crystal & system & method & remark & local magnetic moment on the Co solute [Bohr magnetons] \\
\hline
Co at the (20$\bar{2}$1)[1$\bar{2}$10] symmetric tilt boundary in hexagonal close-packed Ru & sitting substitutionally on Ru positions, solute excess counted as 4.18 solute atoms per nm² & DFT-LDA & the functionals differ on the solute's moment & 0.00 \\